Simulation summary

* amorphous ternary oxide containing indium and gallium in a mole ratio of 1 to 2, Ga atom (bonded to 5 O; 3.53 Å from the defect) at interstitial H (charge +1; as a hydroxyl; nearest metals Ga at 2.5 Å, In at 2.6 Å, Ga at 2.7 Å, Ga at 2.8 Å and In at 3.2 Å): HSE06 on r2SCAN geometries (remark: such values missed their lab check; a learned potential made the glass) NQCC C_Q for Ga-71 19.2 MHz
* amorphous ternary oxide containing gallium and zinc in a mole ratio of 2 to 1, Ga atom (bonded to 4 O and 1 H; to 4 O without the defect; 1.94 Å from the defect) at an O vacancy with two H 3.4 and 5.8 Å away (charge +2; as one H on metal and a hydroxyl; the missing O was bonded to 2 Ga and 1 Zn; the metals nearest to the vacant site are Ga at 1.7 Å, Ga at 2.0 Å, Zn at 2.2 Å, Ga at 3.3 Å and Zn at 3.4 Å): HSE06 on r2SCAN geometries (remark: such values missed their lab check; a learned potential made the glass; includes a lasting rearrangement of the glass; the sign means little, as η is near 1) NQCC C_Q for Ga-71 14.7 MHz
* amorphous ternary oxide containing gallium and zinc in a mole ratio of 5 to 1, Ga atom (bonded to 4 O; 3.95 Å from the defect) at interstitial H (charge +1; as a hydroxyl; nearest metals Ga at 2.3 Å, Ga at 2.4 Å, Ga at 2.5 Å, Ga at 2.6 Å and Ga at 3.4 Å): r2SCAN meta-GGA (remark: such values missed their lab check; a learned potential made the glass; includes a lasting rearrangement of the glass) NQCC C_Q for Ga-71 -8.7 MHz, EFG asymmetry parameter η 0.77